According to GGA-PBEsol, Na2LiTeF in P4/mmm has a B0 of 34 GPa.